1. InGaZnO4 quenched into the amorphous state at 3 K ps⁻¹, Zn atom (bonded to 4 O; 2.54 Å from the defect) at interstitial H (charge +1; as a hydroxyl; nearest metals Zn at 2.5 Å, In at 2.6 Å, Ga at 2.9 Å, Zn at 2.9 Å and Zn at 3.1 Å): DFT-r2SCAN (remark: such values missed their lab check; a learned potential made the glass; includes a lasting rearrangement of the glass) electric quadrupole interaction constant C_Q(⁶⁷Zn) 27.0 MHz, asymmetry parameter of the nuclear quadrupole interaction 0.73